Calculated properties

HSE06 predicts that a normal Al-O bond in the near-interface region of Al2SiO5 on GaN(0001) (1.4 Å into the amorphous Al2SiO5 from interface 1, the Ga face, (0001), of GaN against Al2SiO5, total charge 0, reaction: Al-O + H2 → Al-H + H-O) (remark: one path at one site in one model; the bonds that change differ from those named; not checked against measurements) has an energy of the reaction-path starting point relative to the neutral site and H2 at infinite separation of 0.66 eV, a relative energy of the transition state (zero: separated neutral site and H2 gas molecule) of 3.24 eV and an EFS relative to neutral site + H2(g) of 2.62 eV. r2SCAN+rVV10 predicts that an oxygen vacancy (V_O) in the vicinity of the β-Ga2O3(-201)/amorphous SiO2 interface (0.4 Å into the amorphous SiO2 from interface 1, total charge 0, reaction: the O vacancy + H2 → 2 H on its cations) (remark: one path at one site in one model; not checked against measurements) has an energy of the reaction-path starting point relative to the neutral site and H2 at infinite separation of 0.22 eV, a relative energy of the transition state (zero: separated neutral site and H2 gas molecule) of 0.67 eV and an EFS relative to neutral site + H2(g) of -2.28 eV. HISS gives a non-defective Al–O bond near the amorphous Al2O3/1L-WSe2 interface (1.8 Å into the amorphous Al2O3 from interface 1, total charge 0, reaction: among the atoms of Al-O + H2, a step that breaks Al-O and H-H and forms Al-H, Al-O and O-H) (remark: one path at one site in one model; an end point may not be fully relaxed; not checked against measurements) an energy of the reaction-path starting point relative to the neutral site and H2 at infinite separation of 0.67 eV. HISS gives an interface-adjacent O vacancy in the SiO2/4H-SiC(11-20) heterostructure (5.0 Å into the amorphous SiO2 from interface 1, total charge 0, reaction: Si-Si + H2 → Si-H + H-Si) (remark: one path at one site in one model; not checked against measurements) an energy of the reaction-path starting point relative to the neutral site and H2 at infinite separation of 0.14 eV, a relative energy of the transition state (zero: separated neutral site and H2 gas molecule) of 2.10 eV and an EFS relative to neutral site + H2(g) of -1.32 eV.